Computed values

Compound; Symmetry; Functional; Result; lab value
hexagonal BaO; P6_3/mmc; HSE06; calculated direct gap Eg^dir 3.75 eV; BaO (NaCl type, Fm-3m): smallest direct gap = 3.98 eV (single crystal, 2 K, direct gap at X point)
rhombohedral Li4Ca3(CO3)5; R32; r2SCAN; calculated direct gap Eg^dir 5.41 eV; -
hexagonal AcN; P6_3mc; HSE06; "calculated direct gap Eg^dir 1.57 eV; mass density 8.10 g/cm³"; -
trigonal ThZnP2; P3m1; HSE06; "calculated direct gap Eg^dir 1.62 eV; mass density 6.22 g/cm³"; -
tetragonal Rb2AsCl5; I4mm; HSE06; calculated direct gap Eg^dir 4.35 eV; -
rhombohedral LiYSe2; R3m; HSE06; calculated direct gap Eg^dir 2.12 eV; -
orthorhombic BiThO3(IO3); Pca2_1; HSE06; calculated direct gap Eg^dir 3.85 eV; -
monoclinic KAu(SH)2; C2; HSE06; "calculated direct gap Eg^dir 4.24 eV; calculated band-gap energy (incl. SOC) 4.14 eV"; -
tetragonal Rb2TeI2Br4; I4/m; HSE06; calculated direct gap Eg^dir 2.64 eV; -
monoclinic K2CN2; C2/m; HSE06; calculated direct gap Eg^dir 4.61 eV; -
rhombohedral Ge3Te2I2; R-3m; r²SCAN+rVV10; calculated direct gap Eg^dir 0.79 eV; -
tetragonal Li2MgSnTe4; I-42m; HSE06; calculated direct gap Eg^dir 1.84 eV; -
cubic NaTl2InF6; Fm-3m; HSE06; "calculated direct gap Eg^dir 5.60 eV; mass density 6.51 g/cm³; formation energy with respect to competing phases -19 meV/atom"; -
tetragonal CsH3; P4/mmm; HSE06; "calculated direct gap Eg^dir 2.28 eV; mass density 2.93 g/cm³; formation energy with respect to competing phases 138 meV/atom"; -
monoclinic BiSbS2I2; P2_1/m; HSE06; calculated direct gap Eg^dir 2.29 eV; -
portlandite Ca(OH)2; -; HSE06; calculated direct gap Eg^dir 6.13 eV; -